According to ωB97X-D3(BJ), gaseous MoOCl(OH)⁺ (doublet, cation of: chloro(hydroxo)oxomolybdenum) has a ZPVE of 0.483 eV, a minimum harmonic frequency ω_min of 126 cm⁻¹ and a highest harmonic vibrational frequency of 3792 cm⁻¹.